| formula | symmetry | method | result |
|---|---|---|---|
| AsCoSc | P-62m | DFT-r2SCAN | Bader volume averaged over Sc sites 10.4 Å³; Bader volume averaged over Co sites 14.0 Å³; Bader volume averaged over As sites 20.9 Å³ |
| cesium monosilicide (CsSi) | I41/acd | DFT-r2SCAN | Bader volume averaged over Cs sites 40.0 Å³; Bader volume averaged over Si sites 35.6 Å³ |
| Cl6FeMnRb2 | Immm | r2SCAN+U+rVV10 | Bader volume averaged over Rb sites 26.9 Å³; Bader volume averaged over Mn sites 10.9 Å³; Bader volume averaged over Fe sites 10.7 Å³; Bader volume averaged over Cl sites 28.7 Å³ |
| C10H14DyN3O10 | P-1 | r2SCAN+rVV10 | Bader volume averaged over N sites 11.3 Å³; Bader volume averaged over H sites 5.6 Å³; Bader volume averaged over Dy sites 12.7 Å³; Bader volume averaged over C sites 9.7 Å³; Bader volume averaged over O sites 14.4 Å³ |
| LaPt2Y3 | Pmc21 | DFT-r2SCAN | Bader volume averaged over La sites 25.1 Å³; Bader volume averaged over Y sites 17.8 Å³; Bader volume averaged over Pt sites 39.0 Å³ |
| CaLaPd4Sn2 | P-6m2 | DFT-r2SCAN | Bader volume averaged over Ca sites 13.4 Å³; Bader volume averaged over La sites 21.7 Å³; Bader volume averaged over Pd sites 22.2 Å³; Bader volume averaged over Sn sites 23.9 Å³ |
| Ir3ScSi7 | R-3c | DFT-r2SCAN | Bader volume averaged over Sc sites 10.7 Å³; Bader volume averaged over Ir sites 22.5 Å³; Bader volume averaged over Si sites 12.0 Å³ |
| HoPdGa2 | Cmcm | DFT-r2SCAN | Bader volume averaged over Ho sites 16.1 Å³; Bader volume averaged over Pd sites 21.1 Å³; Bader volume averaged over Ga sites 17.5 Å³ |
| Nb4PtTi4 | Fmmm | DFT-r2SCAN | Bader volume averaged over Ti sites 12.3 Å³; Bader volume averaged over Nb sites 19.5 Å³; Bader volume averaged over Pt sites 27.2 Å³ |
| Cd2Cs3F9K | P-3m1 | DFT-r2SCAN | Bader volume averaged over Cs sites 34.1 Å³; Bader volume averaged over K sites 17.2 Å³; Bader volume averaged over Cd sites 13.3 Å³; Bader volume averaged over F sites 15.8 Å³ |
| AgF4Sb | I41md | DFT-r2SCAN | Bader volume averaged over Ag sites 23.2 Å³; Bader volume averaged over Sb sites 14.9 Å³; Bader volume averaged over F sites 16.1 Å³ |
| H4KMgRb | Cmcm | DFT-r2SCAN | Bader volume averaged over Rb sites 27.6 Å³; Bader volume averaged over K sites 22.2 Å³; Bader volume averaged over Mg sites 6.2 Å³; Bader volume averaged over H sites 14.8 Å³ |
| Mo2Ru6B | Fm-3m | DFT-r2SCAN | Bader volume averaged over Mo sites 13.4 Å³; Bader volume averaged over Ru sites 14.5 Å³; Bader volume averaged over B sites 5.7 Å³ |
| AsSc3Te2 | C2/m | DFT-r2SCAN | Bader volume averaged over Sc sites 12.1 Å³; Bader volume averaged over As sites 31.8 Å³; Bader volume averaged over Te sites 37.5 Å³ |
| Al2CuPt4Zn | R-3m | DFT-r2SCAN | Bader volume averaged over Pt sites 20.6 Å³; Bader volume averaged over Cu sites 10.1 Å³; Bader volume averaged over Zn sites 9.7 Å³; Bader volume averaged over Al sites 4.9 Å³ |
| Ca2Ga4IrNi3 | P-4m2 | DFT-r2SCAN | Bader volume averaged over Ca sites 13.2 Å³; Bader volume averaged over Ni sites 17.0 Å³; Bader volume averaged over Ir sites 23.7 Å³; Bader volume averaged over Ga sites 16.6 Å³ |
| CuIrRhTi | F-43m | DFT-r2SCAN | Bader volume averaged over Ti sites 8.6 Å³; Bader volume averaged over Rh sites 16.3 Å³; Bader volume averaged over Ir sites 19.2 Å³; Bader volume averaged over Cu sites 10.6 Å³ |
| AcRb3Se6U2 | C2/m | r2SCAN+rVV10 | Bader volume averaged over Rb sites 29.1 Å³; Bader volume averaged over Ac sites 26.1 Å³; Bader volume averaged over U sites 23.4 Å³; Bader volume averaged over Se sites 40.5 Å³ |
| Ru3Ta | I4/mmm | DFT-r2SCAN | Bader volume averaged over Ta sites 12.3 Å³; Bader volume averaged over Ru sites 15.3 Å³ |
| As2BaMnRu | I-4m2 | DFT-r2SCAN | Bader volume averaged over Ba sites 26.3 Å³; Bader volume averaged over Mn sites 12.3 Å³; Bader volume averaged over Ru sites 19.5 Å³; Bader volume averaged over As sites 24.6 Å³ |
| Cu3SiY2 | Fmmm | DFT-r2SCAN | Bader volume averaged over Y sites 15.4 Å³; Bader volume averaged over Cu sites 18.9 Å³; Bader volume averaged over Si sites 22.8 Å³ |
| Ca3Mg12Rh4 | P63/mmc | DFT-r2SCAN | Bader volume averaged over Ca sites 15.9 Å³; Bader volume averaged over Mg sites 9.9 Å³; Bader volume averaged over Rh sites 57.0 Å³ |
| Al8NiZr2 | P4/mmm | DFT-r2SCAN | Bader volume averaged over Zr sites 16.3 Å³; Bader volume averaged over Ni sites 28.6 Å³; Bader volume averaged over Al sites 15.0 Å³ |
| CsAg2IBr2 | P21/m | r2SCAN+rVV10 | Bader volume averaged over Cs sites 38.9 Å³; Bader volume averaged over Ag sites 21.1 Å³; Bader volume averaged over I sites 43.9 Å³; Bader volume averaged over Br sites 37.6 Å³ |
| Sc3CoSn3 | C2/m | DFT-r2SCAN | Bader volume averaged over Sc sites 12.8 Å³; Bader volume averaged over Co sites 19.0 Å³; Bader volume averaged over Sn sites 30.9 Å³ |
| Sr2Pd4GaSn3 | P-4m2 | DFT-r2SCAN | Bader volume averaged over Sr sites 19.4 Å³; Bader volume averaged over Pd sites 24.0 Å³; Bader volume averaged over Ga sites 19.0 Å³; Bader volume averaged over Sn sites 23.8 Å³ |
| LiCaGaP2 | C2/m | DFT-r2SCAN | Bader volume averaged over Li sites 3.4 Å³; Bader volume averaged over Ca sites 14.9 Å³; Bader volume averaged over Ga sites 15.0 Å³; Bader volume averaged over P sites 33.9 Å³ |
| AcCe5N6 | C2/m | DFT-r2SCAN | Bader volume averaged over Ce sites 18.4 Å³; Bader volume averaged over Ac sites 22.5 Å³; Bader volume averaged over N sites 15.2 Å³ |
| CuGa10La2 | I4/mmm | DFT-r2SCAN | Bader volume averaged over La sites 23.1 Å³; Bader volume averaged over Cu sites 14.8 Å³; Bader volume averaged over Ga sites 19.0 Å³ |
| MgY3Zn8 | R3m | DFT-r2SCAN | Bader volume averaged over Y sites 16.8 Å³; Bader volume averaged over Mg sites 7.5 Å³; Bader volume averaged over Zn sites 20.2 Å³ |
| Co3Mn | Pmmn | DFT-r2SCAN | Bader volume averaged over Mn sites 10.8 Å³; Bader volume averaged over Co sites 11.9 Å³ |
| Ga8SnZn2 | Cmmm | DFT-r2SCAN | Bader volume averaged over Zn sites 17.1 Å³; Bader volume averaged over Ga sites 20.1 Å³; Bader volume averaged over Sn sites 26.9 Å³ |